Computed values

Task: estimate the r2SCAN+U result for Al₂Cu₃O₁₈Se₆ (P2₁/c).
Answer: n(Cu 3d) per atom summed over filled states 9.2, barycentre of the filled part of the Cu 3d band referenced to the valence band edge Ev -3.59 eV, n(Al 3p) per atom summed over filled states 0.8, barycentre of the filled part of the Al 3p band referenced to the valence band edge Ev -5.03 eV, n(Se 4p) per atom summed over filled states 2.1 and barycentre of the filled part of the Se 4p band referenced to the valence band edge Ev -5.13 eV

Q: What does r2SCAN give for ordered CaZn₂Ge₁.₅Si₀.₅ (P-4m2)?
A: The n(Zn 3d) per atom summed over filled states is 10, the EF-referenced center of mass of the occupied Zn 3d partial DOS is -8.04 eV, the n(Ge 4s) per atom summed over filled states is 1.7, the EF-referenced center of mass of the occupied Ge 4s partial DOS is -8.99 eV, the n(Ge 4p) per atom summed over filled states is 4.0 and the EF-referenced center of mass of the occupied Ge 4p partial DOS is -3.23 eV.

Q: What does r2SCAN give for AgAuO₄Pt (Imma)?
A: The n(O 2p) per atom summed over filled states is 4.9 and the EF-referenced center of mass of the occupied O 2p partial DOS is -4.65 eV.

Q: What does r2SCAN give for Hf2Co (C2/m)?
A: The n(Hf 5d) per atom summed over filled states is 3.1, the EF-referenced center of mass of the occupied Hf 5d partial DOS is -2.10 eV, the n(Co 3d) per atom summed over filled states is 7.9 and the EF-referenced center of mass of the occupied Co 3d partial DOS is -2.06 eV.

Task: estimate the r2SCAN result for Ag₂AlPdY₄ (R-3m).
Answer: n(Al 3p) per atom summed over filled states 2.6 and EF-referenced center of mass of the occupied Al 3p partial DOS -1.87 eV

Q: What does r2SCAN give for Gd₅OSn₃ (P6₃/mcm)?
A: The n(Sn 5p) per atom summed over filled states is 3.0, the EF-referenced center of mass of the occupied Sn 5p partial DOS is -1.85 eV, the n(O 2p) per atom summed over filled states is 4.9 and the EF-referenced center of mass of the occupied O 2p partial DOS is -5.06 eV.

Q: What does r2SCAN+rVV10 give for AsCl₁₂InRb₄ (P4/mmm)?
A: The n(Rb 4p) per atom summed over filled states is 6.0, the barycentre of the filled part of the Rb 4p band referenced to the valence band edge Ev is -8.79 eV, the n(In 5s) per atom summed over filled states is 0.8, the barycentre of the filled part of the In 5s band referenced to the valence band edge Ev is -5.75 eV, the n(In 5p) per atom summed over filled states is 1.5 and the n(As 4s) per atom summed over filled states is 0.8.

Task: estimate the r2SCAN result for Ba₃Cu₂Ga₄ (P-6m2).
Answer: n(Ba 5p) per atom summed over filled states 6.0, EF-referenced center of mass of the occupied Ba 5p partial DOS -13.76 eV, n(Cu 3d) per atom summed over filled states 9.8, EF-referenced center of mass of the occupied Cu 3d partial DOS -2.87 eV, n(Ga 4s) per atom summed over filled states 1.3 and EF-referenced center of mass of the occupied Ga 4s partial DOS -6.17 eV

Task: estimate the r2SCAN result for LaNiPRhSn (P4/nmm).
Answer: n(La 5d) per atom summed over filled states 2.2, EF-referenced center of mass of the occupied La 5d partial DOS -2.80 eV, n(La 4f) per atom summed over filled states 0.2, EF-referenced center of mass of the occupied La 4f partial DOS -1.92 eV, n(Ni 3d) per atom summed over filled states 8.9 and EF-referenced center of mass of the occupied Ni 3d partial DOS -1.83 eV

Q: What does r2SCAN give for Sc4Rh2PdCu (R-3m)?
A: The n(Cu 3d) per atom summed over filled states is 9.7 and the EF-referenced center of mass of the occupied Cu 3d partial DOS is -3.39 eV.

Task: estimate the r2SCAN result for InGa3Sn2 (Cmmm).
Answer: n(Ga 4p) per atom summed over filled states 1.7, EF-referenced center of mass of the occupied Ga 4p partial DOS -4.01 eV, n(Sn 5s) per atom summed over filled states 1.5, EF-referenced center of mass of the occupied Sn 5s partial DOS -6.43 eV, n(Sn 5p) per atom summed over filled states 2.2 and EF-referenced center of mass of the occupied Sn 5p partial DOS -3.53 eV

Q: What does r2SCAN give for Al₁₁GeZr₄ (Pmmm)?
A: The n(Ge 4p) per atom summed over filled states is 2.8 and the EF-referenced center of mass of the occupied Ge 4p partial DOS is -4.07 eV.

Task: estimate the r2SCAN+rVV10 result for C₁₅H₁₀F₃N₅O₂ (P-1).
Answer: n(C 2p) per atom summed over filled states 2.6, barycentre of the filled part of the C 2p band referenced to the valence band edge Ev -5.35 eV, n(H 1s) per atom summed over filled states 0.6, barycentre of the filled part of the H 1s band referenced to the valence band edge Ev -6.38 eV, n(O 2p) per atom summed over filled states 4.4 and barycentre of the filled part of the O 2p band referenced to the valence band edge Ev -4.04 eV

Q: What does r2SCAN give for Sc2OsGa (P4/mmm)?
A: The n(Sc 3d) per atom summed over filled states is 1.9, the EF-referenced center of mass of the occupied Sc 3d partial DOS is -2.06 eV, the n(Os 5d) per atom summed over filled states is 7.1, the EF-referenced center of mass of the occupied Os 5d partial DOS is -2.13 eV, the n(Ga 4s) per atom summed over filled states is 1.2 and the EF-referenced center of mass of the occupied Ga 4s partial DOS is -6.52 eV.

Task: estimate the r2SCAN result for Au₅La₂Zn₅ (Pmmm).
Answer: n(Zn 3d) per atom summed over filled states 10 and EF-referenced center of mass of the occupied Zn 3d partial DOS -7.55 eV

Task: estimate the r2SCAN result for Sr₂Ta₂O₇ (strontium pyrotantalate) (Cmcm).
Answer: n(Ta 5d) per atom summed over filled states 2.4, barycentre of the filled part of the Ta 5d band referenced to the valence band edge Ev -3.59 eV, n(O 2p) per atom summed over filled states 5.0 and barycentre of the filled part of the O 2p band referenced to the valence band edge Ev -2.16 eV

Q: What does r2SCAN give for Mo₂NaO₈Sc (P-3m1)?
A: The n(Sc 3d) per atom summed over filled states is 1.1, the barycentre of the filled part of the Sc 3d band referenced to the valence band edge Ev is -2.62 eV, the n(Mo 4d) per atom summed over filled states is 3.4, the barycentre of the filled part of the Mo 4d band referenced to the valence band edge Ev is -3.46 eV, the n(O 2p) per atom summed over filled states is 4.8 and the barycentre of the filled part of the O 2p band referenced to the valence band edge Ev is -1.75 eV.

Task: estimate the r2SCAN+rVV10 result for NaTl3Pa2S6 (C2/m).
Answer: n(Tl 6s) per atom summed over filled states 1.9, EF-referenced center of mass of the occupied Tl 6s partial DOS -5.71 eV, n(Tl 6p) per atom summed over filled states 0.9, n(Pa 6d) per atom summed over filled states 2.6, n(Pa 5f) per atom summed over filled states 1.7 and EF-referenced center of mass of the occupied Pa 5f partial DOS -1.82 eV

Q: What does r2SCAN give for F₄Fr₃Rb (Cmmm)?
A: The n(Rb 4p) per atom summed over filled states is 6.0, the barycentre of the filled part of the Rb 4p band referenced to the valence band edge Ev is -8.12 eV, the n(F 2p) per atom summed over filled states is 5.8 and the barycentre of the filled part of the F 2p band referenced to the valence band edge Ev is -0.66 eV.

Q: What does r2SCAN give for BaRh2In3 (Cmcm)?
A: The n(Ba 5p) per atom summed over filled states is 5.9, the EF-referenced center of mass of the occupied Ba 5p partial DOS is -14.05 eV, the n(Rh 4d) per atom summed over filled states is 8.5, the EF-referenced center of mass of the occupied Rh 4d partial DOS is -2.11 eV, the n(In 5s) per atom summed over filled states is 1.2 and the EF-referenced center of mass of the occupied In 5s partial DOS is -5.91 eV.

Task: estimate the r2SCAN result for O₈Ta₂Te (C2/m).
Answer: n(Ta 5d) per atom summed over filled states 2.4, barycentre of the filled part of the Ta 5d band referenced to the valence band edge Ev -3.32 eV, n(Te 5s) per atom summed over filled states 0.6, barycentre of the filled part of the Te 5s band referenced to the valence band edge Ev -9.60 eV, n(Te 5p) per atom summed over filled states 1.1 and barycentre of the filled part of the Te 5p band referenced to the valence band edge Ev -5.88 eV

Q: What does r2SCAN give for BaCN₂ (barium cyanamide) (R-3c)?
A: The n(Ba 5p) per atom summed over filled states is 6.0, the barycentre of the filled part of the Ba 5p band referenced to the valence band edge Ev is -11.73 eV, the n(C 2p) per atom summed over filled states is 2.0, the barycentre of the filled part of the C 2p band referenced to the valence band edge Ev is -4.52 eV, the n(N 2p) per atom summed over filled states is 4.1 and the barycentre of the filled part of the N 2p band referenced to the valence band edge Ev is -2.72 eV.

Task: estimate the r2SCAN+rVV10 result for C₁₀H₁₃NO₅ (P-1).
Answer: n(N 2p) per atom summed over filled states 3.9 and barycentre of the filled part of the N 2p band referenced to the valence band edge Ev -7.24 eV

Task: estimate the r2SCAN result for AgBa₃Rh (P2₁/m).
Answer: n(Ba 5p) per atom summed over filled states 6.0, EF-referenced center of mass of the occupied Ba 5p partial DOS -14.02 eV, n(Rh 4d) per atom summed over filled states 9.1, EF-referenced center of mass of the occupied Rh 4d partial DOS -1.77 eV, n(Ag 4d) per atom summed over filled states 9.9 and EF-referenced center of mass of the occupied Ag 4d partial DOS -4.77 eV

Task: estimate the r2SCAN result for Ir₃Ta (P6₃/mmc).
Answer: n(Ta 5d) per atom summed over filled states 3.9, EF-referenced center of mass of the occupied Ta 5d partial DOS -3.53 eV, n(Ir 5d) per atom summed over filled states 7.8 and EF-referenced center of mass of the occupied Ir 5d partial DOS -3.65 eV

Task: estimate the r2SCAN result for BaCu₉Ge₄ (I4/mcm).
Answer: n(Ba 5p) per atom summed over filled states 6.0, EF-referenced center of mass of the occupied Ba 5p partial DOS -13.28 eV, n(Cu 3d) per atom summed over filled states 9.7, EF-referenced center of mass of the occupied Cu 3d partial DOS -3.39 eV, n(Ge 4s) per atom summed over filled states 1.6 and EF-referenced center of mass of the occupied Ge 4s partial DOS -9.07 eV

Q: What does r2SCAN give for Ag₂CaF₈Zr (I-4)?
A: The n(Ag 4d) per atom summed over filled states is 9.9, the barycentre of the filled part of the Ag 4d band referenced to the valence band edge Ev is -1.05 eV, the n(Zr 4d) per atom summed over filled states is 1.4, the barycentre of the filled part of the Zr 4d band referenced to the valence band edge Ev is -5.59 eV, the n(F 2p) per atom summed over filled states is 5.7 and the barycentre of the filled part of the F 2p band referenced to the valence band edge Ev is -4.36 eV.

Task: estimate the r2SCAN+rVV10 result for K₄La₃S₈Y (R-3m).
Answer: n(K 3p) per atom summed over filled states 6.0, barycentre of the filled part of the K 3p band referenced to the valence band edge Ev -12.44 eV, n(La 5d) per atom summed over filled states 1.7, n(La 4f) per atom summed over filled states 0.2, barycentre of the filled part of the La 4f band referenced to the valence band edge Ev -0.61 eV and n(Y 4d) per atom summed over filled states 1.7

Task: estimate the r2SCAN result for In₃LaRh (Pnma).
Answer: n(La 5d) per atom summed over filled states 2.1, EF-referenced center of mass of the occupied La 5d partial DOS -2.08 eV, n(La 4f) per atom summed over filled states 0.2, EF-referenced center of mass of the occupied La 4f partial DOS -1.28 eV, n(Rh 4d) per atom summed over filled states 8.4 and EF-referenced center of mass of the occupied Rh 4d partial DOS -2.29 eV

Task: estimate the r2SCAN+rVV10 result for NiGeTe4 (P2/m).
Answer: n(Ni 3d) per atom summed over filled states 8.8, EF-referenced center of mass of the occupied Ni 3d partial DOS -2.54 eV, n(Ge 4s) per atom summed over filled states 1.6, EF-referenced center of mass of the occupied Ge 4s partial DOS -8.57 eV, n(Ge 4p) per atom summed over filled states 2.5 and n(Te 5s) per atom summed over filled states 1.9

Q: What does r2SCAN give for B₂Cs₂Ga₂O₇ (P2₁/c)?
A: The n(B 2p) per atom summed over filled states is 1.1, the barycentre of the filled part of the B 2p band referenced to the valence band edge Ev is -4.07 eV, the n(O 2p) per atom summed over filled states is 5.0 and the barycentre of the filled part of the O 2p band referenced to the valence band edge Ev is -2.22 eV.

Q: What does r2SCAN+rVV10 give for CsCuK₄Sb₂ (R-3m)?
A: The n(Sb 5s) per atom summed over filled states is 1.7, the barycentre of the filled part of the Sb 5s band referenced to the valence band edge Ev is -8.05 eV, the n(Sb 5p) per atom summed over filled states is 4.7 and the barycentre of the filled part of the Sb 5p band referenced to the valence band edge Ev is -1.04 eV.